First-principles data

bare W(110) surface relative to amorphous SiO$_2$ with 4.1 OH nm⁻², initial uptake of MoOCl4 after the inhibitor bis(dimethylamino)dimethylsilane (100 Pa; a layer with a one-molecule gap in each cell wherever it stays), precursor partial pressure 10 Pa / transition-state theory on rev-vdW-DF2//r2SCAN+rVV10 (no better than guessing on published processes) (remark: this method missed its lab check on sticking probabilities; first steps on ideal surfaces, not a film's selectivity; one patch of a glass that a learned potential made; the slab has a lower form; this approach missed its lab check on selectivity; uptake on W(110) may be too high) / log10 uptake rate on W(110) minus log10 uptake rate on SiO$_2$ at 250 °C: 7.3